DFT results

| Crystal | Symmetry | Case | Functional | Remark | Result |
|---|---|---|---|---|---|
| MgCu2-type terbium dialuminide | - | yttrium atom occupying a terbium lattice site (YTb), x_Y = 25% | DFT-r2SCAN | - | total spin magnetic moment of the cell 19.41 Bohr magnetons; largest atomic spin magnetic moment 6.006 Bohr magnetons |
| tetragonal lead titanate | P4mm | hydrogen atom occupying an oxygen lattice site (HO) (1-fold site), 1 of 18 replaced | DFT-PBEsol | doubtful | total spin magnetic moment of the cell 0.333 Bohr magnetons; largest atomic spin magnetic moment 0.108 Bohr magnetons |
| sodium triniobate | Pmmn | chlorine atom occupying an oxygen lattice site (ClO) (site 4 of 5), 1 of 32 replaced | DFT-PBEsol | doubtful | total spin magnetic moment of the cell 0.333 Bohr magnetons; largest atomic spin magnetic moment 0.041 Bohr magnetons |
| Ga4Al2N5P | R3 | C substituting for N (site 3 of 3), 1 in 10 | MS-B86bl | doubtful: the moment doesn't fit the electron count, so bands are partly filled on this k-mesh | total spin magnetic moment of the cell 0.750 Bohr magnetons; largest atomic spin magnetic moment 0.164 Bohr magnetons |
| KBaVF6 (potassium barium vanadium fluoride) | P3m1 | neutral lithium at an interstitial site (Li_{i}), 27-atom supercell | r2SCAN+D3(BJ) | - | total spin magnetic moment of the cell 7 Bohr magnetons; largest atomic spin magnetic moment 1.978 Bohr magnetons |
| α-NiK3O2 | - | silver atom occupying a nickel lattice site (AgNi), 1 of 4 replaced | r2SCAN+rVV10 | - | total spin magnetic moment of the cell 3 Bohr magnetons; largest atomic spin magnetic moment 0.843 Bohr magnetons |
| bis(hydrazine)manganese(II) chloride | C2/m | neutral vacancy on the chlorine sublattice (VCl), 45-atom supercell | PBEsol+SOC | - | total spin magnetic moment of the cell 13.99 Bohr magnetons; largest atomic spin magnetic moment 4.433 Bohr magnetons; largest orbital moment magnitude on any atom 0.026 Bohr magnetons |
| CuPN2 | I-42d | Bi substituting for Cu, 1 in 8 | DFT-PBEsol | - | total spin magnetic moment of the cell 0.076 Bohr magnetons; largest atomic spin magnetic moment 0.017 Bohr magnetons |
| ordered SrHf0.75Ti0.25O3 | P-1 | arsenic atom occupying an oxygen lattice site (AsO) (site 5 of 6), 1 of 24 replaced | Hartree-Fock | - | total spin magnetic moment of the cell 1 Bohr magnetons; largest atomic spin magnetic moment 0.514 Bohr magnetons |
| NaTl2MnCl6 (sodium thallium manganese chloride) | I4/m | lead atom occupying a sodium lattice site (PbNa), 1 of 5 replaced | r2SCAN+rVV10 | - | total spin magnetic moment of the cell 21 Bohr magnetons; largest atomic spin magnetic moment 3.971 Bohr magnetons |
| Ba2UMnO6 (barium uranium manganese oxide) | Fm-3m | neutral vacancy on the manganese sublattice (VMn), 40-atom supercell | HLE17 | - | total spin magnetic moment of the cell 13 Bohr magnetons; largest atomic spin magnetic moment 3.795 Bohr magnetons |
| K2Mn3S4 (potassium manganese sulfide) | P2/c | neutral vacancy on the potassium sublattice (VK) (site 2 of 2), 36-atom supercell | DFT (LDA) | not the ground state | total spin magnetic moment of the cell 59 Bohr magnetons; largest atomic spin magnetic moment 4.492 Bohr magnetons |